H-covered Si(110), reaction CH3(g) + H* → CH4(g) (abstraction by a radical) at a surface Si atom, 1.25 nm² cell
functional: transition-state theory on RPBE//r²SCAN+rVV10
remark: r2SCAN+rVV10 missed its lab check on barriers
log10 of the reaction rate per free site (s⁻¹) from the gas phase at 1 Torr and 400 °C: 2.9
log10 of the reaction rate per free site (s⁻¹) from the gas phase at 1 Torr and 600 °C: 3.3
log10 of the reaction rate per free site (s⁻¹) from the gas phase at 1 Torr and 800 °C: 3.5
log10 of the reaction rate per free site (s⁻¹) from the gas phase at 1 Torr and 1000 °C: 3.7

non-crystalline SiO2 with 4.1 surface OH per nm², reaction O-H* + Si(nPr)Cl3 → O-SiCl3* + C3H8 (first ligand exchange), 1.45 nm² surface cell
functional: transition-state theory on RPBE//r²SCAN+rVV10
remark: r2SCAN+rVV10 missed its lab check on barriers; one patch of a glass that a learned potential made
log10 of the reaction rate per free site in s⁻¹ from the gas at 1 Torr and 100 °C: -33.6
log10 of the reaction rate per free site in s⁻¹ from the gas at 1 Torr and 200 °C: -26.7
log10 of the reaction rate per free site in s⁻¹ from the gas at 1 Torr and 300 °C: -22.2
log10 of the reaction rate per free site in s⁻¹ from the gas at 1 Torr and 400 °C: -19.0